| Formula | Symmetry | Functional | Result |
|---|---|---|---|
| Au₅Ir₂Ba₁₂ | No. 12 | r²SCAN | cell volume per atom 42.3 A^3/atom |
| CaMg2Zn2Ga2 | R-3m | r²SCAN | average Bader volume per Ca atom 15.0 Å3; average Bader volume per Mg atom 7.7 Å3; average Bader volume per Zn atom 23.1 Å3; average Bader volume per Ga atom 31.9 Å3 |
| AlIr₂Y₂ | No. 15 | r²SCAN | n(Y 4d) per atom summed over filled states 2.0; mean energy of the filled yttrium 4d states measured from the Fermi level -2.76 eV; n(Ir 5d) per atom summed over filled states 8.1; mean energy of the filled iridium 5d states measured from the Fermi level -2.85 eV; n(Al 3p) per atom summed over filled states 2.2; mean energy of the filled aluminum 3p states measured from the Fermi level -3.19 eV |
| LaTiNbO6 | C2 | r²SCAN | elastic stiffness C44 71.9 GPa; elastic stiffness C55 72.5 GPa; elastic stiffness C66 36.5 GPa; elastic stiffness C15 -32.3 GPa; elastic stiffness C25 -21.1 GPa; elastic stiffness C35 -46.3 GPa |